Simulation summary

| formula | space group | system | method | remark | result |
|---|---|---|---|---|---|
| amorphous ternary oxide containing indium and gallium in a mole ratio of 1 to 2 | - | O atom (bonded to 1 In and 2 Ga; 3.97 Å from the defect) at interstitial H (charge -1; as H on metal; nearest metals Ga at 1.6 Å, In at 2.5 Å, Ga at 2.7 Å, Ga at 2.8 Å and In at 3.5 Å) | LAK on r2SCAN geometries | such values missed their lab check; a learned potential made the glass; usually not the lowest form at this charge; includes a lasting rearrangement of the glass | nuclear quadrupole coupling constant C_Q of ¹⁷O 2.78 MHz |
| tetragonal Ta2Si (tantalum silicide) | I4/mcm, no. 140 | unsupported Ø 0.98 nm nanowire with [001] axial orientation, made, 24 atoms per repeat, as Ta16Si8, 300 K, current along the wire | PBEsol + non-self-consistent spin-orbit coupling on rescaled r2SCAN geometries | not checked against measurements; partly reconstructed from the ideal cut; functionals differ widely on its moments; run without spin, though it may be magnetic | ballistic conductance for a Fermi level shift of -0.2 eV 2.64 G₀; ballistic conductance for a Fermi level shift of -0.1 eV 1.61 G₀; ballistic conductance for a Fermi level shift of +0.1 eV 2.17 G₀; ballistic conductance for a Fermi level shift of +0.2 eV 1.99 G₀ |
| SiHCl3(ads) → SiCl3(ads) + H(ads) on Si-terminated tetragonal MoSi2(112), CO-precovered at 8.1 nm⁻² | - | 1.24 nm² cell | optB88-vdW//rev-vdW-DF2 | the same calculation in rev-vdW-DF2 missed its lab check on clean surfaces' barriers; the layer has a lower arrangement that the search missed; the surface itself rearranges; counts from the reactant's rearranged layer; the top may be too high, as its layer is in a higher form than the reactant's; may include a further rebuilding of the surface; any barrier to entering the layer is left out; only an estimate, as no saddle converged | transition-state energy relative to the gas-phase reactant 0.18 eV |
| alpha-quartz GeO2 | - | pair made of an O vacancy and P at the Ge position, charge -1, C1 symmetry, local vibrational mode: the 5th highest of 7, mostly of atoms other than the defect's P, in a phonon gap | DFT-r2SCAN | - | normalized kinetic energy distribution (KED) weight in the mode for a neighboring O atom 1.48 Å away from the defect's P 0.17; normalized kinetic energy distribution (KED) weight in the mode for a neighboring O atom 1.59 Å away from the defect's P 0.15; normalized kinetic energy distribution (KED) weight in the mode for a neighboring O atom 1.55 Å away from the defect's P 0.13; KE(defect P)/KE(mode) 0.08; normalised kinetic energy distribution (KED) weight of the Ge atom contributing more to the mode out of 2 nearby 0.08; normalized kinetic energy distribution (KED) weight in the mode for a neighboring O atom 1.58 Å away from the defect's P 0.06 |
| splitting of chemisorbed CH2CH2N(CH2)CH2 into adsorbed CH2CHN(CH2)CH2 and a hydrogen adatom on Al-terminated Ni2Al3(10-11) | - | - | RPBE//rev-vdW-DF2 | not checked against measurements | ΔEr (each adsorbed species calculated separately) 0.02 eV |
| cubic ZnS (F-43m) with I on 3.12% of the S sites (8.0×10²⁰ cm⁻³) | - | periodic array of neutral dopants, at the undoped r2SCAN lattice, no spin-orbit coupling | TASK on r2SCAN geometries | not checked against measurements | Ω_cell × rms electron–dopant matrix element Mkk′ for k and k′ 0.58 Å⁻¹ apart at 1.17 eV from the band edge 110 eV Å³ |
| gas-phase reaction Ta(CH3)2Cl2I + HI → Ta(CH3)Cl2I2 + CH4 | - | - | PW6B95-D3(BJ)//ωB97X-D3(BJ) | the same calculation in ωB97M-V missed its lab check on activation energies | Δ‡H at 298 K (singlet PES, referenced to separated reactants) 29.2 kJ/mol |
| cubic ZrC (zirconium carbide) | Fm-3m, no. 225 | vacancy-mediated migration of Re, on Zr's site, paired with a vacancy of Zr, rich limits set by the pure elements or spontaneous vacancies, ignoring other compounds | RPBE on r2SCAN geometries | the same calculation in r2SCAN missed its lab check; a lower path may be missing; diffusion in real samples may be far faster | activation energy of diffusion with equilibrium vacancies, Zr-rich 10.21 eV; activation energy of diffusion with equilibrium vacancies, C-rich 9.34 eV |
| perovskite-type CaTiO3 in which neodymium replaces 3 of the calcium atoms and aluminum replaces 3 of the titanium atoms in 8 formula units | - | one quasi-random cell, stress-free, space group P1, pseudocubic axes a ≤ b ≤ c | DFT (LDA) | the same calculation in r2SCAN+rVV10 missed its lab check; the perovskite cell's tilts and polarity may come from its cation order; the cell is polar, so this may be a frozen ferroelectric's response | wavenumber of the soft transverse optical phonon polarised along a 127 cm^-1; soft-mode wavenumber along b 110 cm^-1; frequency of the soft mode polarized along c 110 cm^-1; relative contribution of the soft mode to the lattice dielectric constant along a 0.14; proportion of the ionic dielectric response along b arising from the soft phonon 0.11; soft-mode fraction of the ionic dielectric constant along c 0.06 |
| interfacial diffusion of H at the Mo(110)/TiN(111) coincidence interface with N-terminated TiN | - | matched at 14:13 surface cells, rotated by 0.8°, TiN strained by 0.2% and -2.7% | DFT-PBEsol | the same calculation in r2SCAN missed its lab check; an idealized interface | excess energy of H on a substitutional site over the most favorable H configuration there 1.46 eV; excess energy of H on an interstitial site over the most favorable H configuration there 0.00 eV |
| 4H-SiC | P6_3mc, no. 186 | Rh interstitial, 4H polytype, charge +1, spin 1, about C3v symmetry, nucleus: C with 4 Si at 1.87 to 1.99 Å and 1 Rh at 2.32 Å, 2.32 Å from the atom with the most spin, mean of 3 alike | DFT-HSE06 | the ground state is unsure | principal ¹³C hyperfine coupling constant of smallest magnitude 23.6 MHz; principal ¹³C hyperfine coupling constant of intermediate magnitude 23.9 MHz; largest-magnitude principal value of the ¹³C hyperfine tensor 37.8 MHz; core-polarization correction to the ¹³C Fermi-contact hyperfine coupling -3.81 MHz |
| lone Pt adatom at a step of W(110) whose edge runs along a close-packed row | - | - | RPBE | the same calculation in r2SCAN+rVV10 missed its lab check on metal adatoms | adsorption energy of the adatom attached to the step from the lower terrace, free-atom reference (negative = bound) -6.031 eV |
| sphalerite-structure Al0.75Sc0.25N:(Mg,Si) with 8.33 at.% Mg and 8.33 at.% Si relative to all cations | - | stress-free, one quasi-random Al28Sc12Si4Mg4N48 cell | DFT-r2SCAN | not checked against measurements | a lattice parameter 4.505 Å |
| amorphous Ga-Zn oxide (Ga:Zn = 5:1) | - | O atom (bonded to 2 Ga and 1 Zn; 2.29 Å from the defect) at interstitial H (charge -1; as a hydroxyl; nearest metals Ga at 2.2 Å, Zn at 2.5 Å, Ga at 2.5 Å, Ga at 2.7 Å and Ga at 3.1 Å) | DFT-r2SCAN | such values missed their lab check; a learned potential made the glass; metals trap two of the electrons; includes a lasting rearrangement of the glass | nuclear quadrupole coupling constant C_Q of ¹⁷O 5.73 MHz; ηQ 0.57 |
| C in place of O near the interface of amorphous SiO2 atop amorphous InGaZnO4 in model 2 | - | 3.7 Å into the amorphous InGaZnO4 from interface 1 | DFT-HSE06 | one site in one model; shallow levels aren't counted; includes a wider rearrangement of the stack | charge state stable throughout the band gap of amorphous InGaZnO4 6 e |
| unpassivated (110) face of rutile-structured TiO2 | - | ordered monolayer of the thiol C6HF5S (R-SH → RS* + H*, R = pentafluorophenyl, H* on a surface anion), 2.09 molecules per nm², 2 per cell | rev-vdW-DF2 | this kind of calculation missed its lab check; sensitive to the slab's thickness; such changes were mostly too negative | coating-induced vacuum level shift without band bending 0.01 eV |